First-principles data

formula, case, theory, remark, ratio of the proton's diffusivity to the deuteron's (at 100 °C), ratio of the proton's diffusivity to the deuteron's (at 200 °C), ratio of the proton's diffusivity to the deuteron's (at 300 °C), ratio of the proton's diffusivity to the deuteron's (at 400 °C)
interstitial hydrogen in amorphous indium gallium zinc oxide (In:Ga:Zn = 1:1:2), "structure 6, 162 atoms per cell", r2SCAN + transition-state theory, a learned potential made the glass; not checked against measurements, 2.4, 2.0, 1.8, 1.6
interstitial hydrogen in amorphous indium gallium zinc oxide (In:Ga:Zn = 1:1:4), "structure 5, 156 atoms per cell", r2SCAN + transition-state theory, a learned potential made the glass; not checked against measurements, 2.1, 1.7, 1.6, 1.5
interstitial hydrogen in amorphous indium tin zinc oxide (In:Sn:Zn = 3:1:2), "structure 1, 145 atoms per cell", r2SCAN + transition-state theory, a learned potential made the glass; not checked against measurements, 4.9, 3.2, 2.4, 1.9
interstitial H in amorphous In-Ga-Zn oxide (In:Ga:Zn = 2:3:1), 174-atom sample no. 4, r2SCAN + transition-state theory, a learned potential made the glass; not checked against measurements, 1.3, 1.4, 1.4, 1.4
interstitial hydrogen in amorphous indium gallium zinc oxide (In:Ga:Zn = 3:2:1), "structure 6, 174 atoms per cell", r2SCAN + transition-state theory, a learned potential made the glass; not checked against measurements, 2.5, 1.8, 1.5, 1.3
interstitial H in amorphous In-Zn oxide (In:Zn = 1:1), 162-atom sample no. 3, r2SCAN + transition-state theory, a learned potential made the glass; not checked against measurements, 2.7, 2.1, 1.8, 1.7
interstitial hydrogen in amorphous indium gallium zinc oxide (In:Ga:Zn = 4:1:1), "structure 2, 174 atoms per cell", r2SCAN + transition-state theory, a learned potential made the glass; not checked against measurements, 3.9, 2.6, 2.1, 1.8
interstitial hydrogen in amorphous indium zinc oxide (In:Zn = 2:1), "structure 3, 168 atoms per cell", r2SCAN + transition-state theory, a learned potential made the glass; not checked against measurements, 2.3, 1.9, 1.7, 1.6
interstitial H in amorphous In-Ga-Zn oxide (In:Ga:Zn = 4:2:3), 168-atom sample no. 4, r2SCAN + transition-state theory, a learned potential made the glass; not checked against measurements, 2.2, 1.7, 1.5, 1.4
interstitial hydrogen in amorphous indium gallium zinc oxide (In:Ga:Zn = 1:3:2), "structure 1, 168 atoms per cell", r2SCAN + transition-state theory, a learned potential made the glass; not checked against measurements, 1.9, 1.7, 1.5, 1.5
interstitial hydrogen in amorphous indium gallium zinc oxide (In:Ga:Zn = 1:4:1), "structure 5, 174 atoms per cell", r2SCAN + transition-state theory, a learned potential made the glass; not checked against measurements, 1.3, 1.3, 1.3, 1.3
interstitial hydrogen in amorphous indium gallium oxide (In:Ga = 1:5), "structure 7, 180 atoms per cell", r2SCAN + transition-state theory, a learned potential made the glass; not checked against measurements, 1.4, 1.5, 1.4, 1.4
interstitial H in amorphous InGaZnO4 (cooled at 3 K/ps), 168-atom sample no. 4, r2SCAN + transition-state theory, a learned potential made the glass; not checked against measurements, 1.9, 1.6, 1.4, 1.3